* ScSb3Te6 (C2/m): HSE06+D3 formation energy -0.43 eV per atom
* V2N (P4_2/mnm): r2SCAN formation energy -1.00 eV per atom; vs lab value: V2N (P-31m): formation enthalpy = -264.5 kJ/mol (298 K)
* PtSiS (P213): r2SCAN+D4 formation energy -0.81 eV per atom
* UPt2S4 (I4_1/a): r2SCAN formation energy -1.05 eV per atom
* SnZrO4 (Cmmm): r2SCAN formation energy -2.77 eV per atom
* Ge4Se (Immm): HSE06 formation energy -0.07 eV per atom
* ordered NaSn0.5Ge0.5I1.5Br1.5 (R3), ISPIN = 1: r2SCAN+rVV10 formation energy -0.94 eV per atom
* MoBO3 (P-6m2), ISPIN = 1: HSE06 formation energy -1.72 eV per atom
* Ru2Zr3Y2 (C2/c): r2SCAN formation energy -0.29 eV per atom
* Rb3B3C12N3H2 (P321): r2SCAN formation energy -0.42 eV per atom
* HfSeS (P21/m): r2SCAN+rVV10 formation energy -1.67 eV per atom
* HgGeF6 (R-3): r2SCAN formation energy -2.28 eV per atom
* orthorhombic WP: r2SCAN formation energy -0.39 eV per atom
* CrCuP2S6 (P2_1/c): r2SCAN+rVV10 formation energy -0.51 eV per atom
* VKTeO6 (Cc): r2SCAN+U formation energy -1.85 eV per atom
* PdAg2O3 (R32): r2SCAN formation energy -0.32 eV per atom
* LiCm7O12 (R-3): r2SCAN formation energy -3.25 eV per atom
* Li2ZrN2 (P-3m1): r2SCAN formation energy -1.31 eV per atom
* CsZnSF (Cmcm): HSE06 formation energy -1.73 eV per atom
* In2NiLa6 (Fm-3m): r2SCAN formation energy -0.36 eV per atom
* TiSiS (P4/nmm): r2SCAN formation energy -1.07 eV per atom
* AlOs4Si3 (P4/mmm): PBEsol formation energy -0.42 eV per atom
* VO2F (Cmc2_1): r2SCAN+U formation energy -2.42 eV per atom
* HfTe5 (Cmcm): rev-vdW-DF2 formation energy -0.42 eV per atom
* AlLa2I3 (P-3m1): PBEsol formation energy -1.18 eV per atom
* SnPt2Zn2O8 (P-1), ISPIN = 1: r2SCAN formation energy -1.19 eV per atom
* KSiH3 (Pnma): HSEsol formation energy -0.17 eV per atom
* Tl3HgO4 (Pm-3m): r2SCAN formation energy -0.45 eV per atom
* Ta6GeSb (Pm-3): r2SCAN formation energy -0.17 eV per atom
* WNb3Te6Se2 (Imm2): vdW-DF3-opt2 formation energy -0.43 eV per atom
* As2Se3 (C2/m): HSE06+D3 formation energy -0.12 eV per atom; vs lab value: As2Se3 (phase not stated): formation enthalpy = -24.5 kcal/mol (298 K)
* Au2Si (Fm-3m): PBEsol formation energy -0.03 eV per atom